DFT results

HISS run on TiTaWC3 in P-6 finished: K_0 = 321 GPa
PBEsol run on VMnCd in I4mm finished: K_0 = 156 GPa
PBEsol run on BiScBa2O6 in Fm-3m finished: K_0 = 136 GPa
PET-OMAD-S (machine-learned potential) run on Mg5SrSb4 in P-3m1 finished: K_0 = 41 GPa
PET-OMAD-S (machine-learned potential) run on anatase titania in I4_1/amd finished: K_0 = 190 GPa [experimental value: bulk modulus = 183 GPa (anatase)]
PBEsol run on B7P3As2Sb2 in R3m finished: K_0 = 137 GPa
MACE-MPA-0 (machine-learned potential) run on RuWTi4 in P4/mmm finished: K_0 = 147 GPa
SevenNet-l3i5 (machine-learned potential) run on ordered Cs1.5Rb0.5AgP in Pm finished: K_0 = 13 GPa
PET-OMAD-S (machine-learned potential) run on Zn2MgSSe2 in I-4m2 finished: K_0 = 60 GPa
HSE06 run on Mg5Sr in P6/mmm finished: K_0 = 30 GPa
r2SCAN run on GaAgSeTe in I2_12_12_1 finished: K_0 = 50 GPa
PBEsol run on Co2MoB2 in I4/mmm finished: K_0 = 323 GPa
MACE-MPA-0 (machine-learned potential) run on PtPdSr2H8 in C2/m finished: K_0 = 39 GPa
PET-OMat-S (machine-learned potential) run on ordered Zn0.5Cd0.5S0.25Se0.5Te0.25 in P1 finished: K_0 = 48 GPa
LDA run on BeNaAs in P-6m2 finished: K_0 = 51 GPa
SevenNet-l3i5 (machine-learned potential) run on RuNiCuAl2 in I4mm finished: K_0 = 174 GPa
PET-OMat-S (machine-learned potential) run on RbNaLi2Te2 in P4mm finished: K_0 = 10 GPa
SevenNet-l3i5 (machine-learned potential) run on CrPt5 in P-62m (remark: not the ground state) finished: K_0 = 210 GPa
PET-OMat-S (machine-learned potential) run on InCuPt2 in Pmmm finished: K_0 = 168 GPa
PBEsol run on Hf4PdPt3Ge4 in P-43m finished: K_0 = 160 GPa
PBEsol run on Zn3Se2Te in P3m1 finished: K_0 = 59 GPa
MACE-MPA-0 (machine-learned potential) run on ordered RbSnP0.5Sb0.5 in P3m1 finished: K_0 = 26 GPa
PET-OMat-S (machine-learned potential) run on Ni3CuPdSc in R3m finished: K_0 = 154 GPa
PET-MAD-S 1.6 (machine-learned potential) run on Cu2AgAsTe4 in I-42m finished: K_0 = 49 GPa